First-principles data

We ran transition-state theory on r2SCAN+rVV10 on the reaction Y(MeCp)3 → C18H20Y* + H* (by C-H scission, on the surface's metal atoms; Y(MeCp)3 = tris(methylcyclopentadienyl)yttrium) at a full inhibitor layer of aniline (bound by aniline → C6H6N* + ½ H2; 4.5 per nm²), less one molecule per cell, on clean TiN(100) surface (1.78 nm² supercell, gas pressure 10 Pa) (remark: not checked against measurements; a higher saddle may lie on the way; no saddle was found; the products lie above the transition state; with estimated vibrations) and found that its log10 of the reactive uptake coefficient at 250 °C is -12.4.